Calculations on a VFeSb(110)/ferroelectric orthorhombic HfO$_2$(110) junction with r2SCAN+rVV10 with HSE06 band edges yield a hole barrier from VFeSb into HfO$_2$ of 3.54 eV and an electron barrier from HfO$_2$ into VFeSb of -1.06 eV.
With r2SCAN+rVV10 with HSE06 band edges, we obtain for MgNb$_2$O$_6$(100) covered by Al(111), coincidence cell 2 (remark: this method failed a lab check: a barrier's change between two metals on one substrate) a Schottky barrier Φ$_n$ of 0.883 eV and a Schottky barrier Φ$_p$ of 4.30 eV.
With r2SCAN+rVV10, we obtain for Pd(001) on TiO2(001) (anatase structure) (remark: this method failed a lab check: a work of adhesion's change between two substrates) an interface separation energy of 1.44 J/m², an adhesion energy W$_{ad}$ (capped at twice the metal's surface energy) of 1.44 J/m² and a contact angle (CA) of 108 degrees.
With r2SCAN+rVV10, we obtain for a Sm(0001)/cubic TaN(100) junction a work of separation per unit area of 2.75 J/m², a minimum atom–atom distance between film and substrate of 2.30 Å and a Φ(Sm) − Φ(TaN) of 0.285 eV.